With DFT-PBEsol, we obtain for Pb substituting for Sn in Sr2SnO4 [P42/ncm] (1 in 4) an energy of substitution of 2.9 eV.